Computed values

## α-cristobalite SiO2(101) with 4.9 Cl per nm², C atom (in C2H6Al; bonded to 3 H and Al; one of 2 alike) of reacted AlMe3 (split into C2H6AlCl (with Cl from the slab, with no bond to the surface) and CH3 (on Si)), coverage 0.61 per nm²
HSE06 ΔSCF on r2SCAN+rVV10 geometries results
remark: its lab check passed, but had no case like this; other products may be lower
binding energy Eb of the carbon 1s level with respect to the vacuum level of the surface without adsorbates (calibrated to one measured line): 289.06 eV